compound, space group, functional, remark, result
LaZnInSe3, "Cmcm, No. 63", r²SCAN+rVV10, -, electron density of states mass 0.69 m_e; effective density of conduction states at 300 K 1.5e+19 per cm³; distance to the next conduction band 0.09 eV; hole mass 0.65 m_e; hole density of states mass 0.88 m_e; effective density of valence states at 300 K 2.1e+19 per cm³
CaSc2Zr3N6, C2/m, r2SCAN meta-GGA, "metallic, and in good metals electrons carry most of the heat", bulk over shear modulus 1.33; longitudinal sound speed 8.80 km/s; transverse sound speed 5.39 km/s; mean sound speed 5.95 km/s; Debye temperature 770 K; minimum lattice thermal conductivity 2.1 W/(m K)
MnFe2Rh, "I-4m2, No. 119", r2SCAN meta-GGA, -, magnetisation 0.51 T; spin polarisation at Fermi level -66 %
YNb2Ga2, "I4/mmm, No. 139", r2SCAN meta-GGA, -, "electrons per atom (filled shells, Y 4d) 2.0; band centre from the Fermi level (filled shells, Y 4d) -1.67 eV; electrons per atom (filled shells, Nb 4d) 4.3; band centre from the Fermi level (filled shells, Nb 4d) -1.50 eV; electrons per atom (filled shells, Ga 4s) 1.0; band centre from the Fermi level (filled shells, Ga 4s) -6.63 eV"